{"formula": "Ga_Hf near the a-HfO2/a-In3GaZn2O8 interface", "case": "1.2 Å into the amorphous HfO2 from interface 2, at a site bonded to 6 O", "xc": "r2SCAN meta-GGA", "remark": "one site in one model; involves a charge at which the stack's own anions bond to each other; the same calculation in HSE06 missed its lab check", "transition level above valence band of amorphous In3GaZn2O8 (+1/-1) [eV]": 0.73}
{"formula": "a-GaZnO (Ga:Zn = 1:5)", "case": "Zn atom (bonded to 4 O; 3.77 Å from the defect) at an O vacancy holding two H (charge +2; as one H on metal and a hydroxyl; the missing O was bonded to 4 Zn; nearest metals Zn at 1.9 Å, Zn at 1.9 Å, Zn at 2.3 Å, Zn at 2.9 Å and Zn at 3.1 Å)", "xc": "r2SCAN meta-GGA", "remark": "such values missed their lab check; a learned potential made the glass; the sign means little, as η is near 1", "quadrupole coupling C_Q of ⁶⁷Zn [MHz]": 18.2, "field-gradient asymmetry η": 0.94}